At the MACE-MPA-0 (machine-learned potential) level, EuO2SZr (#123) shows an elastic tensor component C44 of 23.27 GPa, a Poisson's ratio (Voigt–Reuss–Hill average) of 0.265, a polycrystalline P-wave velocity of 5.059 km s⁻¹, a polycrystalline transverse sound velocity of 2.859 km s⁻¹ and a Debye temperature from elastic constants of 361.1 K.
At the SevenNet-l3i5 (machine-learned potential) level, Al2LuO6Sc (#156) shows an elastic tensor component C44 of 30.25 GPa, a Poisson's ratio (Voigt–Reuss–Hill average) of 0.260, a polycrystalline P-wave velocity of 5.354 km s⁻¹, a polycrystalline transverse sound velocity of 3.049 km s⁻¹ and a Debye temperature from elastic constants of 441.7 K.
According to EAM (force field), AgCo2Ni (#139) has an elastic tensor component C44 of 65.10 GPa and a Poisson's ratio (Voigt–Reuss–Hill average) of 0.371.
At the PET-OMat-S (machine-learned potential) level, PbFe2SnO6 (P4/mmm) shows an elastic tensor component C44 of 73.91 GPa.
According to PBEsol, NaCl-type BTi has an elastic tensor component C44 of 43.96 GPa, a Poisson's ratio (Voigt–Reuss–Hill average) of 0.303, a polycrystalline P-wave velocity of 8.292 km s⁻¹, a polycrystalline transverse sound velocity of 4.411 km s⁻¹ and a Debye temperature from elastic constants of 653.5 K. Experiment gives BTi (Pnma) a Debye temperature of 662 K (calorimetric, traces of TiB2, low-temperature specific heat).
According to PET-MAD-S 1.6 (machine-learned potential), GeHgSTe (P4/mmm) has an elastic tensor component C44 of 20.95 GPa.
According to PET-MAD-S 1.6 (machine-learned potential), Ge2Si7Sn7 (#156) has an elastic tensor component C44 of 23.26 GPa, a Poisson's ratio (Voigt–Reuss–Hill average) of 0.289, a Vickers hardness HV from an empirical formula of 4.295 GPa, a polycrystalline P-wave velocity of 4.576 km s⁻¹, a polycrystalline transverse sound velocity of 2.494 km s⁻¹ and a Debye temperature from elastic constants of 277.4 K.
According to PET-MAD-S 1.6 (machine-learned potential), GeHfPt4 (#187) has an elastic tensor component C44 of 18.42 GPa, a Poisson's ratio (Voigt–Reuss–Hill average) of 0.422, a polycrystalline P-wave velocity of 3.535 km s⁻¹, a polycrystalline transverse sound velocity of 1.302 km s⁻¹ and a Debye temperature from elastic constants of 173.6 K.
According to PET-OMat-S (machine-learned potential), C3Si (#115) has an elastic tensor component C44 of 275.7 GPa, a Poisson's ratio (Voigt–Reuss–Hill average) of 0.145, a Vickers hardness HV from an empirical formula of 36.98 GPa, a polycrystalline P-wave velocity of 13.40 km s⁻¹, a polycrystalline transverse sound velocity of 8.633 km s⁻¹ and a Debye temperature from elastic constants of 1405 K.
According to MACE-MPA-0+D3(BJ) (machine-learned potential), Al2GaLuO6 (#146) has an elastic tensor component C44 of 95.75 GPa, a Poisson's ratio (Voigt–Reuss–Hill average) of 0.296, a polycrystalline P-wave velocity of 7.062 km s⁻¹, a polycrystalline transverse sound velocity of 3.800 km s⁻¹ and a Debye temperature from elastic constants of 587.3 K.
According to PET-OMat-S (machine-learned potential), CrN3TaTi (#156) has an elastic tensor component C44 of 143.5 GPa, a Poisson's ratio (Voigt–Reuss–Hill average) of 0.306, a polycrystalline P-wave velocity of 6.643 km s⁻¹, a polycrystalline transverse sound velocity of 3.509 km s⁻¹ and a Debye temperature from elastic constants of 547.6 K.
At the MACE-MPA-0 (machine-learned potential) level, CaMgO8Pt3 (#160) shows an elastic tensor component C44 of 22.20 GPa, a Poisson's ratio (Voigt–Reuss–Hill average) of 0.352, a polycrystalline P-wave velocity of 4.691 km s⁻¹, a polycrystalline transverse sound velocity of 2.241 km s⁻¹ and a Debye temperature from elastic constants of 320.7 K.